First-principles data

## Tl2Ge2O7 in P2_1/c, monoclinic
r2SCAN meta-GGA results
shear modulus: 35 GPa
Young's modulus of elasticity: 94 GPa

## Sn3Zn4CdHg3PbO16 in P2, monoclinic
HSE06 with spin-orbit coupling where it matters, at 300 K results
m*_DOS,e (HSE06): 0.21 m₀

## Al0.0625Ga0.9375As0.5625Sb0.4375/In0.5Al0.0625Ga0.4375As on In0.375Al0.625As(110)
HSE06 with spin–orbit coupling results
CBO (second layer relative to the first layer): -0.396 eV
VBO (first layer relative to the second layer): 0.350 eV
theoretical energy gap of the first layer: 0.852 eV
theoretical energy gap of the second layer: 0.806 eV

## film of hexagonal Ti(10-10) on hexagonal MgTe(10-10)
r2SCAN+rVV10 results
shortest distance across the interface: 2.67 Å
interface dipole potential: -0.0224 eV